DFT results

Ni₂Fe₃Mn in C2/m by PBEsol (remark: doubtful) → frequency of the lowest Γ-point optical mode (negative values denote imaginary frequencies) 135.9 cm^-1